Simulation summary

With r²SCAN (our DFT code, on a learned potential's structure, mesh ang: 32), we obtain for a Cu Σ11(113) GB with a vacancy at the compressed site (2× supercell) a segregation energy per defect of -0.0220 eV and a grain boundary energy (GBE) of 1.226 J/m².
With r²SCAN (our DFT code, on a learned potential's structure, mesh ang: 24, spin orbit: True), we obtain for a Σ3(111) grain boundary in W with substitutional S at the tight site (2-fold supercell) a segregation energy per defect of -2.57 eV.
Calculations on a Σ5(310) grain boundary in W with O in hole 1 with r²SCAN (our DFT code, on a learned potential's structure, mesh ang: 24, spin orbit: True) yield a segregation energy per defect of -3.44 eV.
Calculations on Co Σ11(113) GB + P_Co at the loose site with r²SCAN (VASP, cutoff ev: 450, mesh ang: 32) yield a segregation energy per defect of -0.21 eV.
Calculations on a Σ3(111) grain boundary in molybdenum with carbon segregated to interstitial site 1, in a 2-fold cell with LDA (VASP, on a learned potential's structure, grain ang: 14, mesh ang: 30, relaxed ang: 9) yield a segregation energy per defect of -2.40 eV.
With r²SCAN (our DFT code, on a learned potential's structure, mesh ang: 32), we obtain for a Σ13(510) grain boundary in Cu, second form, with C for its tight atom a segregation energy per defect of -0.96 eV and a grain boundary energy (GBE) of 0.59 J/m².
Calculations on a (10-11) grain boundary in Ru with C in hole 1 and O in hole 3 with DFT (r2SCAN) yield a segregation energy per defect of -0.87 eV, a grain boundary energy (GBE) of -1.54 J/m², an excess volume ΔV/A of 1.25 Å and a specific grain boundary resistance of 1.209 fΩ m².
Calculations on a (11-23) grain boundary in Ru, second form, with its roomy atom taken out and its tight atom taken out with PET-MAD (a learned potential, grain ang: 16, relaxed ang: 11) yield a segregation energy per defect of -1.09 eV, a grain boundary energy (GBE) of 3.136 J/m² and an excess volume ΔV/A of 0.642 Å.
Calculations on a Σ3(112) grain boundary in Cu with O in hole 1 and O in hole 2 and O for its tight atom with DFT (r2SCAN) yield a segregation energy per defect of -1.11 eV and an excess volume ΔV/A of 1.81 Å.
With r²SCAN (VASP, on a learned potential's structure, cutoff ev: 450, mesh ang: 32, semicore: True), we obtain for a Σ5(310) grain boundary in Mo with B at interstitial site 1 and C at interstitial site 2 (2-fold supercell) a segregation energy per defect of -2.62 eV and a grain boundary energy (GBE) of -0.81 J/m².
With DFT (r2SCAN), we obtain for a Σ5(310) grain boundary in Mo with O for its roomy atom a segregation energy per defect of -1.20 eV and an excess volume ΔV/A of 0.829 Å.
With r²SCAN (VASP, cutoff ev: 450, grain ang: 13, mesh ang: 32, relaxed ang: 9), we obtain for a Σ27(115) grain boundary in Co with Si for its tight atom a segregation energy per defect of -0.25 eV.
With r²SCAN (VASP, on a learned potential's structure, coarse mesh), we obtain for a (11-21) grain boundary in Ru with C in hole 1 a segregation energy per defect of -0.52 eV and a grain boundary energy (GBE) of 0.61 J/m².
With DFT (r2SCAN), we obtain for a Σ3 twist (110) grain boundary in Mo with S for its roomy atom and S for its tight atom a segregation energy per defect of -1.38 eV, a grain boundary energy (GBE) of -1.39 J/m², an excess volume ΔV/A of 1.21 Å and a specific grain boundary resistance of 1.006 fΩ m².
With PET-MAD (a learned potential), we obtain for a Σ19(331) grain boundary in Cu with S in hole 1 and S for its roomy atom a segregation energy per defect of -0.23 eV and an excess volume ΔV/A of 2.82 Å.
With r²SCAN (our DFT code, on a learned potential's structure, mesh ang: 32, spin orbit: True), we obtain for the Ir Σ5(310) GB with Si inserted into cavity 1 a segregation energy per defect of -1.08 eV.
Calculations on Cu Σ5(310) GB model 2 with O_i at site 2 and S_Cu at the tight site with DFT (r2SCAN) yield a segregation energy per defect of -1.21 eV, a grain boundary energy (GBE) of -0.65 J/m² and an excess volume ΔV/A of 1.51 Å.
With HSE06 (our DFT code, on a learned potential's structure, coarse mesh), we obtain for a Σ19 grain boundary on the (116) plane of tungsten with boron in interstitial hole 2 a segregation energy per defect of -4.07 eV and a grain boundary energy (GBE) of 0.94 J/m².
With r²SCAN (our DFT code, on a learned potential's structure, grain ang: 16, mesh ang: 32, relaxed ang: 10), we obtain for the Ru (10-11) GB with O_i at site 1 in a 2× cell a segregation energy per defect of -0.77 eV.
With PET-MAD (a learned potential), we obtain for a Σ13(134) boundary in molybdenum with oxygen occupying interstice 3, the host atom at the loose site replaced by carbon and the one at the tight site removed a segregation energy per defect of -1.02 eV, a grain boundary energy (GBE) of 1.47 J/m² and an excess volume ΔV/A of 1.44 Å.
With r²SCAN (VASP, on a learned potential's structure, coarse mesh), we obtain for a Σ = 7 (123) CSL boundary in rhodium with H in interstice 1, S in interstice 3, the loose-site Rh atom replaced by H and the tight-site Rh atom replaced by P a segregation energy per defect of -0.91 eV.
Calculations on the H-doped W Σ13(134) GB (interstitial site 2) with r²SCAN (VASP, on a learned potential's structure, cutoff ev: 450, mesh ang: 32, semicore: True) yield a segregation energy per defect of -0.97 eV and a grain boundary energy (GBE) of 1.94 J/m².
With r²SCAN (VASP, on a learned potential's structure, cutoff ev: 450, mesh ang: 32, semicore: True), we obtain for a (10-13) grain boundary in Ru with S in hole 1 and S for its roomy atom a segregation energy per defect of -1.53 eV.
With HSE06 (our DFT code, on a learned potential's structure, coarse mesh), we obtain for a Σ5 twist (100) grain boundary in W with N in hole 2 a segregation energy per defect of -3.51 eV and a grain boundary energy (GBE) of 2.22 J/m².
Calculations on a Σ11(113) Rh GB with P inserted interstitially at position 1 with r²SCAN (our DFT code, on a learned potential's structure, coarse mesh) yield a segregation energy per defect of -0.91 eV and a grain boundary energy (GBE) of -0.72 J/m².
With DFT (r2SCAN), we obtain for a Σ3(111) grain boundary in Ir with H at interstitial sites 2 and 3 (2-fold supercell) a segregation energy per defect of -0.45 eV, a grain boundary energy (GBE) of -0.95 J/m² and an excess volume ΔV/A of 0.604 Å.
With DFT (r2SCAN), we obtain for the Σ11(332) tungsten grain boundary co-doped with boron and oxygen at interstitial positions 2 and 3 respectively and with silicon substituting on its largest-volume host site a segregation energy per defect of -2.07 eV, a grain boundary energy (GBE) of -1.65 J/m², an excess volume ΔV/A of 1.21 Å and a specific grain boundary resistance of 1.473 fΩ m².
Calculations on a Σ9(221) grain boundary in Cu with C in hole 1 and C in hole 3 and O for its roomy atom and S for its tight atom with r²SCAN (our DFT code, on a learned potential's structure, mesh ang: 32) yield a segregation energy per defect of -0.67 eV and a grain boundary energy (GBE) of -1.37 J/m².
With LDA (Quantum ESPRESSO, on a learned potential's structure, mesh ang: 32), we obtain for a Σ9(114) grain boundary in Ir with P in hole 1 and H in hole 3 a segregation energy per defect of -1.27 eV and a grain boundary energy (GBE) of 0.61 J/m².
Calculations on a Σ27(552) grain boundary in W, second form, with F for its roomy atom with r²SCAN (our DFT code, on a learned potential's structure, mesh ang: 32) yield a segregation energy per defect of -1.27 eV.
With PET-MAD (a learned potential), we obtain for a Σ19(116) grain boundary in Mo with O in hole 3 and S for its roomy atom and O for its tight atom a segregation energy per defect of -2.07 eV, a grain boundary energy (GBE) of -1.38 J/m² and an excess volume ΔV/A of 1.12 Å.
With DFT (r2SCAN), we obtain for Ru (10-12) GB (2× cell) with C_i (site 3) + B_Ru (loose site) a segregation energy per defect of -0.42 eV, a grain boundary energy (GBE) of 0.61 J/m² and an excess volume ΔV/A of 0.571 Å.